CuAu-ordered GaAlAs2 [P-4m2], interstitial Pd, an ordered alloy
functional: HSE06
shortest Pd–Al bond length, q = +1: 2.57 Å
shortest Pd–As bond length, q = 0: 2.57 Å